Computed values

Sm2Mg2NiCuBi4 (R3m), (01-18) surface; r2SCAN; r2SCAN molecular adsorption energy of H<sub>2</sub> -0.60 eV
Hg<sub>7</sub>ZrMg<sub>8</sub> (Pmm2, #25), (114) face; r2SCAN; r2SCAN molecular adsorption energy of H<sub>2</sub> -0.46 eV
ScBiSe (P4/nmm, #129), (001) face; r2SCAN; r2SCAN molecular adsorption energy of H<sub>2</sub> -0.15 eV
MgNiSi2O6 (P21/c), (110) surface; r2SCAN; r2SCAN molecular adsorption energy of H<sub>2</sub> -0.24 eV
Mg<sub>2</sub>SrN<sub>2</sub> (P-3m1, #164), (01-11) face; r2SCAN; r2SCAN molecular adsorption energy of H<sub>2</sub> -0.06 eV
Bi<sub>4</sub>CuNiMg<sub>2</sub>Lu<sub>2</sub> (R3m, #160), (01-18) face; r2SCAN; r2SCAN molecular adsorption energy of H<sub>2</sub> -0.62 eV
Co<sub>4</sub>SiP<sub>3</sub> (Pm, #6), (10-1) face; r2SCAN; r2SCAN molecular adsorption energy of H<sub>2</sub> -0.43 eV
PbBaO<sub>2</sub> (C2/c, #15), (11-2) face; r2SCAN; r2SCAN molecular adsorption energy of H<sub>2</sub> -0.07 eV
Be<sub>5</sub>Cu<sub>3</sub>PdRh (R3m, #160), (11-20) face; r2SCAN; r2SCAN molecular adsorption energy of H<sub>2</sub> -0.52 eV
NiBa<sub>3</sub>C<sub>6</sub> (P6<sub>3</sub>/m, #176), (0001) face; r2SCAN; r2SCAN molecular adsorption energy of H<sub>2</sub> -0.07 eV
ScHfTaO6 (P42nm), (100) surface; r2SCAN; r2SCAN molecular adsorption energy of H<sub>2</sub> -0.21 eV
LaBaSiO<sub>3</sub>N (Pnma, #62), (001) face; r2SCAN; r2SCAN molecular adsorption energy of H<sub>2</sub> -0.15 eV
WMg<sub>3</sub>O<sub>6</sub> (R-3, #148), (01-12) face; r2SCAN; r2SCAN molecular adsorption energy of H<sub>2</sub> -0.19 eV
In<sub>4</sub>PdRh<sub>3</sub> (I4/mmm, #139), (101) face; r2SCAN; r2SCAN molecular adsorption energy of H<sub>2</sub> -0.24 eV
TiHf<sub>6</sub>N<sub>8</sub> (P-1, #2), (212) face; r2SCAN; r2SCAN molecular adsorption energy of H<sub>2</sub> -0.15 eV
V3O2(BO3) (P21212), (201) surface; r2SCAN; r2SCAN molecular adsorption energy of H<sub>2</sub> -0.33 eV
InCs<sub>3</sub>O<sub>3</sub> (P2<sub>1</sub>/c, #14), (100) face; r2SCAN; r2SCAN molecular adsorption energy of H<sub>2</sub> -0.16 eV
AlY<sub>3</sub>O<sub>6</sub> (Cmc2<sub>1</sub>, #36), (110) face; r2SCAN; r2SCAN molecular adsorption energy of H<sub>2</sub> -0.13 eV
Ta<sub>5</sub>Ba<sub>6</sub>O<sub>18</sub> (R-3m, #166), (0001) face; r2SCAN; r2SCAN molecular adsorption energy of H<sub>2</sub> -0.10 eV
V<sub>2</sub>LaSr<sub>5</sub>O<sub>7</sub>N<sub>3</sub> (P2<sub>1</sub>, #4), (101) face; r2SCAN; r2SCAN molecular adsorption energy of H<sub>2</sub> -0.18 eV
Re<sub>10</sub>Ca<sub>9</sub>O<sub>40</sub> (I-4, #82), (001) face; r2SCAN; r2SCAN molecular adsorption energy of H<sub>2</sub> -0.09 eV
Ti3SiC (Cmcm), (130) surface; r2SCAN; r2SCAN molecular adsorption energy of H<sub>2</sub> -0.51 eV
hexagonal lanthanum oxide, (0001) face; r2SCAN; r2SCAN molecular adsorption energy of H<sub>2</sub> -0.06 eV
IrCoBi<sub>2</sub>Se<sub>2</sub> (P2<sub>1</sub>, #4), (001) face; r2SCAN; r2SCAN molecular adsorption energy of H<sub>2</sub> -0.46 eV
TaScGe<sub>4</sub> (Amm2, #38), (102) face; r2SCAN; r2SCAN molecular adsorption energy of H<sub>2</sub> -0.12 eV
Zr<sub>4</sub>Hf<sub>2</sub>SiBr<sub>12</sub> (P-1, #2), (010) face; r2SCAN; r2SCAN molecular adsorption energy of H<sub>2</sub> -0.21 eV
ZrHf<sub>2</sub>InS<sub>6</sub> (P-31m, #162), (11-20) face; r2SCAN; r2SCAN molecular adsorption energy of H<sub>2</sub> -0.13 eV
AlNiCoSi<sub>2</sub> (P3m1, #156), (11-20) face; r2SCAN; r2SCAN molecular adsorption energy of H<sub>2</sub> -0.37 eV
Th<sub>2</sub>CN<sub>4</sub> (P-3m1, #164), (10-11) face; r2SCAN; r2SCAN molecular adsorption energy of H<sub>2</sub> -0.10 eV
Bi<sub>4</sub>CuNiMg<sub>2</sub>Dy<sub>2</sub> (R3m, #160), (01-18) face; r2SCAN; r2SCAN molecular adsorption energy of H<sub>2</sub> -0.62 eV
RbKCaSnO4 (I-4), (100) surface; r2SCAN; r2SCAN molecular adsorption energy of H<sub>2</sub> -0.19 eV
Zn<sub>2</sub>MgO<sub>3</sub> (Cmc2<sub>1</sub>, #36), (100) face; r2SCAN; r2SCAN molecular adsorption energy of H<sub>2</sub> -0.13 eV